Calculated properties

the gas-phase reaction Hf(NiPr2)4 → HfH(NiPr2)3 + iPrN=CMe2 was studied in r2SCAN-D4//PBE0-D3(BJ) (remark: not checked against measurements), where its reaction enthalpy ΔH_r at T = 298 K equals 123.2 kJ/mol.

Within transition-state theory on rev-vdW-DF2//r2SCAN+rVV10, the reaction [C2H3O2]* + Ru(acac)3 → acac* + [C2H3O2]Ru(acac)2 (Ru(acac)3 = tris(acetylacetonato)ruthenium) at a full inhibitor layer of acetic acid (bound by AcOH + OH* → C2H3O2* + H2O; 3.4 per nm²), less one molecule per cell, on a-SiO2 with a surface OH coverage of 4.1 per nm² (1.45 nm² supercell, gas pressure 10 Pa) (remark: not checked against measurements; crowded by its periodic images; one patch of a glass that a learned potential made; the slab has a lower form; with estimated vibrations) is found to have a log10 of the site-normalized net reaction rate in s⁻¹ at 150 °C, with competing channels neglected of -20.9, a log10 of the site-normalized net reaction rate in s⁻¹ at 250 °C, with competing channels neglected of -17.8 and a log10 of the site-normalized net reaction rate in s⁻¹ at 350 °C, with competing channels neglected of -15.7.

Within transition-state theory on HSE06-D3(BJ)//r2SCAN+rVV10, the reaction O-H* + Ru(dmpd)2 → O-Ru(dmpd)* + Hdmpd (Ru(dmpd)2 = bis(2,4-dimethylpentadienyl)ruthenium) on a-Ta2O5 with a surface OH coverage of 4.7 per nm² (1.27 nm² supercell, gas pressure 10 Pa) (remark: r2SCAN+rVV10 missed its lab check on sticking probabilities; a higher saddle may lie on the way; an upper limit; one patch of a glass that a learned potential made; the slab has a lower form) is found to have a log10 of the site-normalized net reaction rate in s⁻¹ at 150 °C, with competing channels neglected of 2.6, a log10 of the site-normalized net reaction rate in s⁻¹ at 250 °C, with competing channels neglected of 4.1, a log10 of the site-normalized net reaction rate in s⁻¹ at 350 °C, with competing channels neglected of 4.1 and a log10 of the site-normalized net reaction rate in s⁻¹ at 450 °C, with competing channels neglected of 4.0.

single Ca atom on unsupported 1H-phase WS2 monolayer with a W vacancy and three of the S atoms bonded to it also missing, cut from the upper face (relaxed adsorption geometry, approach from above) was studied in r2SCAN+rVV10 (remark: this method missed its lab check), where its Δz from the sheet mid-plane (positive upward) equals 1.07 Å.

An O atom (of a hydroxyl; neighbours Zn at 2.09 Å (which has 5 O), In at 2.18 Å (6 O), In at 2.34 Å (6 O); H at 0.994 Å; 0.99 Å from the defect) at interstitial H (charge +1; as a hydroxyl; nearest metals Zn at 2.3 Å, In at 2.6 Å, In at 2.6 Å, Zn at 2.6 Å and In at 3.0 Å) in amorphous indium gallium zinc oxide with an atomic ratio of In:Ga:Zn = 4:2:3 was studied in r2SCAN with half a core hole (remark: such values missed their lab check; a learned potential made the glass; the structure isn't a minimum in HSE06; includes a lasting rearrangement of the glass), where its O K-edge onset energy relative to that of the same atom in the defect-free cell equals 1.69 eV and its shift in the center of gravity of the O K-edge absorption relative to the same atom without the defect equals 1.38 eV.

Within a collision-limit estimate on ωB97M-V//PBE0-D3(BJ), the gas-phase reaction BCl2(Me-amd) → BCl(Me-amd) + Cl (Me-amd: N,N'-dimethylacetamidinato) (remark: not checked against measurements) is found to have an upper bound on log10(k∞/s⁻¹) at 200 °C of -31.0, an upper bound on log10(k∞/s⁻¹) at 300 °C of -22.6 and an upper bound on log10(k∞/s⁻¹) at 400 °C of -16.6.

Within rev-vdW-DF2, SiC adsorbed on Al-terminated RuAl(100) is found to have a d_min(C–Al), adsorbate C to surface Al of 1.90 Å, a d_min(C–Ru), adsorbate C to surface Ru of 2.17 Å, a d_min(Si–Al), adsorbate Si to surface Al of 2.54 Å, a d_min(Si–Ru), adsorbate Si to surface Ru of 2.73 Å and a d(C–Si) in the adsorbate of 1.86 Å.

the gas-phase reaction Y(hfac)3 + H2O → Y(OH)(hfac)2 + Hhfac (hfac: hexafluoroacetylacetonato) was studied in ωB97M(2)//PBE0-D3(BJ) (remark: not checked against measurements), where its reaction enthalpy ΔH_r at T = 298 K equals 108.9 kJ/mol.

Within r²SCAN, an In atom (bonded to 5 O; 3.04 Å from the defect) at interstitial H (charge +1; as a hydroxyl; nearest metals In at 2.5 Å, Ga at 2.6 Å, Ga at 2.7 Å, Zn at 2.7 Å and In at 3.0 Å) in a-InGaZnO4 (remark: such values missed their lab check, which had only other elements; a learned potential made the glass) is found to have a QCC C_Q for In-115 of -229 MHz and a η_Q of 0.60.

A surface Ir atom (bonded to 9 Ir, and to N of the adsorbate; 0.1 Å above the adsorbate-free surface's top heavy atom) beside intact adsorbed HNMe2 on Ir(111) (clean surface) (surface coverage 0.98 nm⁻²) was studied in PBEsol ΔSCF on r2SCAN+rVV10 geometries (remark: its lab check passed, but had no case like this), where its BE(Ir 4f7/2) relative to the Fermi edge with single-line experimental calibration equals 60.69 eV and its Ir 4f7/2 binding energy shift relative to the substrate peak equals -0.12 eV.

gaseous Zn(NEt2)⁺ (cation of: (diethylamido)zinc) was studied in ωB97M-V//ωB97X-D3(BJ) (remark: the ion is at best metastable), where its ground-state multiplicity equals 3.

Within r2SCAN+rVV10, a free-standing (100) slab of tetragonal (P42/nmc) HfO2 with 8 cation layers (reference cell for hkl: 3.6 × 3.6 × 5.2 Å, adsorbate loading per face: 1 H2O per 37 Å²) (remark: not checked against measurements; it may have no barrier to the lower form; sensitive to the arrangement of H; only metastable) is found to have an ECN of cation layer 1 from the higher-vacuum-level face of 5.7, an ECN of cation layer 2 from the higher-vacuum-level face of 6.3, an ECN of cation layer 3 from the higher-vacuum-level face of 7.1, an ECN of cation layer 4 from the higher-vacuum-level face of 6.8, an ECN of cation layer 5 from the higher-vacuum-level face of 6.8 and an ECN of cation layer 6 from the higher-vacuum-level face of 6.5.